Calculated properties

## NH2/NH-terminated β-Si3N4(0001) (6.0 and 6.0 nm⁻², respectively), reaction N-H* + N-Ga(NH2)2* → (N)2Ga(NH2)* + NH3 (condensation; following N-H* + GaMe3 → N-GaMe2* + CH4 and then N-GaMe2* + NH3 → N-GaMe(NH2)* + CH4 and then N-GaMe(NH2)* + NH3 → N-Ga(NH2)2* + CH4; the grafted Ga is bonded to one N and one NH2 of the surface), 1.50 nm² cell
HSE06-D3(BJ)//r²SCAN+rVV10 with a ωB97M-V cluster correction results
remark: not checked against measurements; a higher saddle may lie on the way; the path ends above the lowest product, and the step's own rise may be far lower; the saddle covers only part of the step
effective activation barrier E_eff (maximum height of any state above any preceding state, desorption included): 0.98 eV

## α-cristobalite SiO2(101) with 4.9 single silanols per nm², etch step (*O)SnF3 + H2O(g) → *OH + SnF3(OH)(g) (H2O breaking the last Sn-O back bond; once the site has reacted with 2 HF; Sn in place of the reacting Si atom; the site also has a dative bond to *OH), 1.63 nm² cell
HSE06-D3(BJ)//r²SCAN+rVV10 with a ωB97M-V cluster correction results
remark: r2SCAN+rVV10 missed its lab check on barriers; a better way to the gas may need less; a higher saddle may lie on the way; other bonds change too; the saddle may be that of another motion
ΔE_overall (maximum of later-state minus earlier-state energy, incl. desorption): 2.37 eV

## ZnF2 (110), ligand transfer F* + SiCl2(CH3)2 → Cl* + SiFCl(CH3)2, which hands Cl to a top Zn atom (originally bonded to 5 F), 1.65 nm² cell
RPBE//r²SCAN+rVV10 results
remark: r2SCAN+rVV10 missed its lab check on barriers; a more strongly bound state lies off this path
max_(i<j) (Ej − Ei) along the reaction path, including desorption: 0.99 eV

## inward N diffusion at Mo(100), the most weakly bound atom of an adsorbed layer of 10.1 N atoms/nm² (8 per cell), with the others left on the surface, from its most stable site up to 2.15 Å deep to that 2.15 to 4.3 Å deep
RPBE on rescaled rev-vdW-DF2 geometries results
remark: not checked against measurements
overall electronic energy barrier (w/o ZPVE): 1.70 eV

## hydroxylated α-Al2O3(0001) surface with 15.3 nm⁻² of bridging OH, reaction O-H* + Al(OMe)3 → O-Al(OMe)2* + MeOH (first ligand exchange), 1.37 nm² cell
rev-vdW-DF2//r²SCAN+rVV10 results
remark: r2SCAN+rVV10 missed its lab check on barriers; the path ends above the lowest product, and the step's own rise may be far lower
effective activation barrier E_eff (maximum height of any state above any preceding state, desorption included): 1.12 eV

## hydroxylated tetragonal SrTiO3(001), SrO termination, with 3.3 and 3.3 nm⁻² of two-Sr-bridging and lattice OH, respectively, etch step *Ti + *OH + HF(g) + NH3(g) → *Ti-F + H2O(g) + NH3(g) (HF turning OH into H2O, with NH3 as the proton's relay, with its F going to Ti), 1.21 nm² cell
rev-vdW-DF2//r²SCAN+rVV10 results
remark: not checked against measurements; a better way to the gas may need less; a higher saddle may lie on the way; the saddle covers only a later part of the step; the surface is metastable, as it has a lower form
max_(i<j) (Ej − Ei) along the reaction path, including desorption: 2.34 eV

## rutile SnO2(110), hydroxylated with 4.7 terminal OH/nm² and 4.7 bridging OH/nm², reaction O-SnMe(NMe2)2* + H2O → O-SnMe(NMe2)(OH)* + HNMe2 (co-reactant's ligand exchange; following O-H* + SnMe(NMe2)3 → O-SnMe(NMe2)2* + HNMe2; the grafted Sn is bonded to one O and one OH of the surface), 1.29 nm² cell
rev-vdW-DF2//r²SCAN+rVV10 results
remark: r2SCAN+rVV10 missed its lab check on barriers; a barrierless path may exist; a lower path may exist; a structure isn't fully relaxed; charge probably enters the slab's conduction band, so it's sensitive to the k-mesh and method; no saddle was found; sensitive to the slab's thickness
ΔE‡_overall, largest rise from any state to a subsequent one, desorption step included: 0.70 eV

## inward N diffusion step at the NiAl(110) surface terminated by Al and Ni, the most weakly bound atom of an adsorbed layer of 5.7 N atoms/nm² (4 per cell), with the others left on the surface, from its most stable site up to 2.15 Å deep to that 2.15 to 4.3 Å deep
RPBE on rescaled rev-vdW-DF2 geometries results
remark: not checked against measurements
overall electronic energy barrier (w/o ZPVE): 0.09 eV

## rutile GeO2(110) fluorinated to 5.6 terminal F and 5.6 bridging F per nm², etch step *GeF2 + *O + HF(g) + HF(g) → *GeF2-F + *O-H + HF(g) (HF splitting its H-F bond over GeF2 and O, with a second HF as the proton's relay), at a site with one Ge that starts bonded to O at 1.84, O at 1.84, O at 1.86, O at 1.86, F at 1.92 and F at 1.92 Å, 1.07 nm² cell
HSE06-D3(BJ)//r²SCAN+rVV10 results
remark: not checked against measurements; other bonds change too; sensitive to the slab's thickness
ΔE_overall (maximum of later-state minus earlier-state energy, incl. desorption): 1.96 eV

## outward diffusive transport of O at the mixed Al–Ru termination of RuAl(110), 1.3 O atoms/nm², from its most stable site up to 2.15 Å deep to that on the surface
BEEF-vdW on rescaled rev-vdW-DF2 geometries results
remark: not checked against measurements
overall electronic energy barrier (w/o ZPVE): 0.00 eV

## OH-functionalized amorphous Ta2O5 at 4.7 OH/nm², etch step *Ta + *OH + HI(g) → *Ta-I + H2O(g) (HI turning OH into H2O), at a site with one Ta that starts bonded to O at 1.86, O at 1.90, O at 1.93, O at 1.97, O at 2.16 and O at 2.17 Å, 1.27 nm² cell
r²SCAN+rVV10 results
remark: not checked against measurements; a better way to the gas may need less; a higher saddle may lie on the way; one patch of a glass that a learned potential made; the saddle covers only a later part of the step; the surface is metastable, as it has a lower form
ΔE_overall (maximum of later-state minus earlier-state energy, incl. desorption): 0.62 eV

## inward hopping of Cl at the Si termination of TaSi2(10-12), 1.0 Cl atoms/nm², from its most stable site on the surface to that up to 2.15 Å deep
r²SCAN+rVV10 on rescaled rev-vdW-DF2 geometries results
remark: not checked against measurements; a host atom moved far off its site; the saddle leads to a state with a displaced host atom
overall electronic energy barrier (w/o ZPVE): 7.30 eV

## outward diffusion of F at the Al-terminated θ-CuAl2(001) surface, the most weakly bound atom of an adsorbed layer of 9.6 F atoms/nm² (7 per cell), with the others left on the surface, from its most stable site 2.15 to 5 Å deep to that up to 2.15 Å deep
rev-vdW-DF2 results
remark: not checked against measurements; the layer reconstructs the surface, and other reconstructions may be lower; a whole plane shifted sideways, so it may depend on the slab's size; the saddle leads to a state with a displaced host atom
overall electronic energy barrier (w/o ZPVE): 0.44 eV
ZPE correction to the activation energy: -0.01 eV

## InF3 (01-12), ligand transfer F* + AlCl(CH3)2 → Cl* + AlF(CH3)2, which hands Cl to a top In atom (originally bonded to 6 F; already with 1 Cl in place of as many F), 1.17 nm² cell
r²SCAN+rVV10 results
remark: this method missed its lab check on barriers; a barrierless path may exist; a higher saddle may lie on the way; a lower path may exist; a more strongly bound state lies off this path; other bonds change too; the barrier may be largely the molecule's release from another site
max_(i<j) (Ej − Ei) along the reaction path, including desorption: 2.31 eV

## inward diffusion of F at the W(100) surface, 1.2 F atoms/nm², from its most stable site on the surface to that up to 2.15 Å deep
r²SCAN+rVV10 on rescaled rev-vdW-DF2 geometries results
remark: not checked against measurements
overall electronic energy barrier (w/o ZPVE): 7.11 eV

## LiF (100), ligand transfer F* + Ti(NMe2)4 → NMe2* + TiF(NMe2)3, which hands NMe2 to a top Li atom (originally bonded to 5 F), 1.18 nm² cell
rev-vdW-DF2//r²SCAN+rVV10 results
remark: r2SCAN+rVV10 missed its lab check on barriers; a higher saddle may lie on the way; a lower path may exist; the saddle may be that of another motion
max_(i<j) (Ej − Ei) along the reaction path, including desorption: 2.06 eV

## inward diffusion of F at the Ru(10-10) surface, 1.4 F atoms/nm², from its most stable site up to 2.15 Å deep to that 2.15 to 4.3 Å deep
r²SCAN+rVV10 on rescaled rev-vdW-DF2 geometries results
remark: not checked against measurements; a host atom moved far off its site
overall electronic energy barrier (w/o ZPVE): 2.50 eV

## outward diffusive transport of N at the mixed Ni–Si termination of NiSi(010), axes b < a < c, the most weakly bound atom of an adsorbed layer of 5.2 N atoms/nm² (3 per cell), with the others left on the surface, from its most stable site up to 2.15 Å deep to that on the surface
BEEF-vdW on rescaled rev-vdW-DF2 geometries results
remark: not checked against measurements
overall electronic energy barrier (w/o ZPVE): 0.18 eV

## α-AlF3, (11-20) surface, ligand transfer F* + AlCl(CH3)2 → Cl* + AlF(CH3)2, which hands Cl to a top Al atom (originally bonded to 5 F), 1.39 nm² cell
HSE06-D3(BJ)//r²SCAN+rVV10 results
remark: r2SCAN+rVV10 missed its lab check on barriers; a higher saddle may lie on the way; a lower path may exist; a more strongly bound state lies off this path
max_(i<j) (Ej − Ei) along the reaction path, including desorption: 2.00 eV

## inward hopping of N at the Si termination of IrSi(011), axes b < a < c, the most weakly bound atom of an adsorbed layer of 5.1 N atoms/nm² (4 per cell), with the others left on the surface, from its most stable site up to 2.15 Å deep to that 2.15 to 4.3 Å deep
r²SCAN+rVV10 on rescaled rev-vdW-DF2 geometries results
remark: not checked against measurements; the layer reconstructs the surface, and other reconstructions may be lower; a whole plane shifted sideways, so it may depend on the slab's size; metastable, as a structure with another adatom moved lies lower
overall electronic energy barrier (w/o ZPVE): 1.86 eV

## fluorinated rutile TiO2(110), with 5.2 terminal F and 5.2 bridging F per nm², etch step *TiF + *O + HF(g) + H2O(g) → *TiF-F + *O-H + H2O(g) (HF splitting its H-F bond over TiF and O, with H2O as the proton's relay), 1.15 nm² cell
ωB97M-V//r²SCAN+rVV10 results
remark: not checked against measurements; a better way to the gas may need less; a higher saddle may lie on the way; sensitive to the slab's thickness; the saddle covers only a later part of the step; the surface is metastable, as it has a lower form
max_(i<j) (Ej − Ei) along the reaction path, including desorption: 1.54 eV

## fivefold-coordinated site on ScF3(100), ligand transfer F* + SiBr4 → Br* + SiFBr3, which hands Br to a top Sc atom (originally bonded to 5 F), 1.62 nm² cell
ωB97M-V//r²SCAN+rVV10 results
remark: r2SCAN+rVV10 missed its lab check on barriers; a more strongly bound state lies off this path
max_(i<j) (Ej − Ei) along the reaction path, including desorption: 0.40 eV

## MgF2(110), ligand transfer F* + BCl3 → Cl* + BFCl2, which hands Cl to a top Mg atom (originally bonded to 5 F; already with 1 Cl in place of as many F), 1.58 nm² cell
HSE06-D3(BJ)//r²SCAN+rVV10 results
remark: r2SCAN+rVV10 missed its lab check on barriers; a lower path may exist; the product has a lower form
max_(i<j) (Ej − Ei) along the reaction path, including desorption: 1.48 eV

## fluorinated m-ZrO2(-111) with 18.0 F/nm², ligand transfer F* + TiCl4 → Cl* + TiFCl3, which hands Cl to a top Zr atom (originally bonded to 5 F and 3 O; already with 1 Cl in place of as many F), 1.33 nm² cell
ωB97M-V//r²SCAN+rVV10 results
remark: r2SCAN+rVV10 missed its lab check on barriers; a more strongly bound state lies off this path; the ligand ends on another atom; the saddle may be that of another motion; the starting surface has a lower form; the surface is metastable, as it has a lower form
max_(i<j) (Ej − Ei) along the reaction path, including desorption: 0.60 eV